α-gallium(III) nitride, F–Ca complex (F_{N}–Ca_{Ga}), charge 0, spin 1/2, about C1 symmetry, nucleus: Ca with 1 F at 2.18 Å and 3 N at 2.21 to 2.24 Å, part of the defect, 3.12 Å from the atom with the most spin by r²SCAN on HSE06 geometries (remark: this charge is never the stable one; the isotropic part lacks core polarization) → isotropic ⁴³Ca hyperfine coupling a -22.1 MHz, anisotropic ⁴³Ca hyperfine constant b (A∥ = a + 2b) -3.20 MHz
monoclinic hafnium dioxide, vacancy–Ca complex (V_{O}–Ca_{Hf}), charge +1, spin 1/2, on the O site with 3 Hf at a mean 2.08 Å, about C1 symmetry, nucleus: Ca with 6 O at 2.20 to 2.32 Å, part of the defect, 2.26 Å from the atom with the most spin by r²SCAN on HSE06 geometries (remark: this charge is never the stable one; the isotropic part lacks core polarization) → isotropic ⁴³Ca hyperfine coupling a 2.62 MHz, anisotropic ⁴³Ca hyperfine constant b (A∥ = a + 2b) -0.62 MHz
rutile stannic oxide (P4_2/mnm, #136), substitutional Ca impurity at the Sn site (Ca_{Sn}), charge +1, spin 3/2, about Cs symmetry, nucleus: Ca with 6 O at 2.16 to 2.36 Å, part of the defect, 2.29 Å from the atom with the most spin by HSE06 hybrid DFT (remark: the ground state is unsure; the isotropic part lacks core polarization) → isotropic ⁴³Ca hyperfine coupling a 2.94 MHz, anisotropic ⁴³Ca hyperfine constant b (A∥ = a + 2b) -0.09 MHz
wurtzite aluminum nitride, Ca–Ca complex (Ca_{Al}–Ca_{Al}), charge 0, spin 1, about C1 symmetry, nucleus: Ca with 5 N at 2.16 to 2.70 Å, part of the defect, 2.27 Å from the atom with the most spin by DD-PBE0 on HSE06 geometries (remark: the isotropic part lacks core polarization) → isotropic ⁴³Ca hyperfine coupling a -5.55 MHz, anisotropic ⁴³Ca hyperfine constant b (A∥ = a + 2b) -4.34 MHz
α-aluminium oxide, substitutional Ca impurity at the Al site (Ca_{Al}), charge +1, spin 1, about C1 symmetry, nucleus: Ca with 6 O at 2.08 to 2.29 Å, part of the defect, 4.08 Å from the atom with the most spin by HSE06 hybrid DFT (remark: the isotropic part lacks core polarization) → isotropic ⁴³Ca hyperfine coupling a -11.6 MHz, anisotropic ⁴³Ca hyperfine constant b (A∥ = a + 2b) 1.72 MHz